Simulation summary

r2SCAN meta-GGA run on O vacancy in amorphous In–Ga–Zn–O with a cation ratio In:Ga:Zn of 2:1:2, site-averaged, O coordination: 1 In + 1 Ga + 2 Zn (remark: a learned potential made the glass; not checked against measurements) finished: energy relative to the average O site, charge +2 = 0.05 eV
r²SCAN+rVV10 run on polar orthorhombic (Pca21) ZrO2 with 12.5% Ce on the cation sites, the dopants filling adjacent cation planes in turn, normal to the a axis, zero stress, Zr28Ce4O64 supercell, homogeneous switching with the polar and spacer layers exchanging roles finished: volume per cation at the transition state = 34.84 Å^3, calculated VBM–CBM gap (at the transition state) = 2.5 eV
PBE0-D3(BJ)//ωB97X-D3(BJ) run on gas-phase dissociative ionization e⁻ + SiCl2(NEt2) → SiCl2 + NEt2⁺ (rearranged) + 2 e⁻ (remark: not checked against measurements) finished: reaction threshold energy from thermochemistry at 0 K = 7.47 eV
r²SCAN+rVV10//rev-vdW-DF2 run on CHNH2* ⟶ CHNH* + H* at the Si-terminated (011) facet of RhSi (MnP structure type, lattice constants b < a < c) (remark: not checked against measurements) finished: ΔrE for separately adsorbed species = -0.21 eV
r2SCAN meta-GGA run on non-crystalline In–Ga–Zn oxide with [In]:[Ga]:[Zn] = 2:1:1, O atom (bonded to 2 In and 1 Ga; 2.95 Å from the defect) at an O vacancy holding two H (charge +2; as one H on metal and a hydroxyl; the missing O was bonded to 4 In; nearest metals In at 2.0 Å, In at 2.3 Å, In at 2.4 Å, In at 2.7 Å and In at 3.6 Å) (remark: such values missed their lab check; a learned potential made the glass) finished: oxygen-17 quadrupolar coupling C_Q = 5.85 MHz, quadrupole asymmetry parameter η = 0.54
HSE06 hybrid DFT run on an O vacancy holding one H in amorphous In-Ga oxide (In:Ga = 1:2), mean over 3 sites with 1 In + 3 Ga around the site (remark: a learned potential made the glass; not checked against measurements; the RPA puts such levels lower in energy; some of its traps are shallow in r2SCAN, and may ionise in a larger cell) finished: (-/+) CTL below the CBM = -0.76 eV, (+1/-1) charge transition level below the conduction band minimum, after any downhill hop in each charge state = -0.76 eV
r²SCAN ΔSCF on HSE06 geometries run on SiO2 film on (11-20)-oriented 4H-SiC, Si atom (bonded to 1 F at 1.60 Å and 3 C at 1.83 to 1.86 Å; bonded to the added F; 0.9 Å into the 4H-SiC from the interface) at a Si dangling bond (backed by three C) with added F (charge 0; 0.2 Å into the 4H-SiC from the interface) in a stack (remark: atoms' shifts narrowly missed their lab check; one small model of the interface; the frozen core made Si's shifts 12% too large in test molecules) finished: ΔEB(Si 2p) relative to the same atom in the defect-free system = 0.97 eV
LAK on r²SCAN geometries run on 4H-SiC (P63mc) with Ga on 2.78% of the Si sites (1.3×10²¹ cm⁻³), periodic array of neutral dopants, site beside 4 C (hexagonal), at the undoped r2SCAN lattice, site symmetry 3m, no spin-orbit coupling (remark: not checked against measurements; another form is close in energy, and other methods may prefer it) finished: Ω_cell × rms hole–dopant matrix element Mkk′ for k and k′ 0.79 Å⁻¹ apart at 0.27 eV from the band edge = 99 eV Å³